* interfacial Fe in the Cu(111)/Si₃N₄(0001) coincidence interface (beta polymorph of Si₃N₄), one impurity atom per 0.50 nm², near-coincidence match of 9:1 surface cells, in-plane rotation 0°, misfit accommodated by straining Si₃N₄ -0.3% and -0.3%: PBEsol (remark: the same calculation in r2SCAN missed its lab check; an idealized interface, with no sites tried inside the Si3N4; the conductor would break within itself first; the fracture surfaces are metastable) change in Griffith work of interfacial separation per solute atom (Rice-Wang, negative if embrittling), solute on the copper fracture surface 0.46 eV
* clean monoclinic ZrO₂(-111) substrate after H₂O₂ adsorption, intact molecule, surface coverage 0.75 nm^-2: r²SCAN+rVV10 (remark: at best metastable, as a reacted form is lower in r2SCAN+rVV10) total Bader charge summed over the adsorbate atoms, net of nuclear charge -0.06 e, vacuum level shift ΔE_vac due to adsorption 0.27 eV
* ferroelectric Pca2_1 ZrO₂(001) film sandwiched between Pd(111) electrodes under short-circuit conditions, 8 cation layers thick, fcc Pd strained to match the film, abrupt interfaces, single domain, polarization referenced to cubic fluorite: RPBE on r²SCAN+rVV10 geometries (remark: the same calculation in HSE06 missed its lab check; the electrode is strained by up to 5.9%) EC − EF at the interface that the polarisation points away from 2.05 eV, electron injection barrier at the electrode to which the polarization points 2.35 eV, φBp at the interface where P points from the electrode into the film 1.88 eV, EF − EV at the interface that the polarisation points towards 1.58 eV
* gaseous SnH2Br, name: bromodihydridotin: B2GP-PLYP-D3(BJ)//ωB97X-D3(BJ) (remark: not checked against measurements) vertical IE 8.56 eV, ionization energy (adiabatic) 7.69 eV, electron affinity (vertical) 1.88 eV, adiabatic electron affinity (EA_a) 2.59 eV, vertical electron detachment energy of the anion 3.06 eV